First-principles data

crystal, space group, system, functional, remark, result
Al5Ni2Co2Rh, P4/mmm, -, hybrid DFT (HSE06), -, bulk elastic modulus 192 GPa
Pt2SnSSe5, P3m1, +1% biaxial strain in the (0001) plane, r2SCAN+rVV10, -, D(E) averaged from about 0.2 eV below to about 0.2 eV above EF 0.103 states/eV per atom
CdHgZn6Te8, Cm, +3% uniaxial strain along [010], PBEsol+D3(BJ), -, computed Eg (direct) 0.605 eV
Ni3MnSc2, Cmmm, +1.6% uniaxial strain along [001], DFT-PBEsol, -, volume 14.0 Å³/atom
In2MgSiO6, R-3, -, DFT-PBEsol, -, computed band gap Eg 2.14 eV
C3H5NTe2, P-1, on the lattice of C3H5NSe2, r2SCAN+D3(BJ), without LO-TO splitting, highest optical phonon frequency at Γ 3144 cm-1
Co2Ca2N3, C2/m, at 20 GPa, hybrid DFT (HSE06), "doubtful: a missing or small moment may come from starting with too little spin, or none", maximum site-projected spin moment 0.000 μB
Zn2PdAgTi8, I4/mmm, +1% uniaxial strain along [001], DFT (r2SCAN), -, volume 16.3 Å³/atom
InGaP2, R3m, R3m order with 12% unlike pairs, DFT (r2SCAN), -, enthalpy of formation -0.41 eV/atom
VAuF6, R-3, -, DFT-PBEsol, -, lowest zone-center optical phonon frequency (negative if imaginary) 68.00 cm-1
Pb2Cd2S2SeTe, Amm2, on the lattice of Cd2Hg2S2SeTe, mBJ, -, electron band mass 0.39 m0
La4Cd4SiGe3, C2, -, DFT-PBEsol, -, volume 24.8 Å³/atom
MnGeF6, P-1, -, DFT (r2SCAN), -, computed band gap Eg 3.26 eV
Y2PtZnO6, R-3, -, hybrid DFT (HSE06), -, computed Eg (direct) 3.707 eV; mh* (harmonic average over directions) 1.449 m0
Au2Li2SeS, C2/m, +1% biaxial strain in the (010) plane, PBE0, -, computed band gap Eg 2.65 eV
LiPd8, I4/mmm, on the lattice of Pd8Cu, PBEsol+SOC, -, D(E) averaged from about 0.2 eV below to about 0.2 eV above EF 1.344 states/eV per atom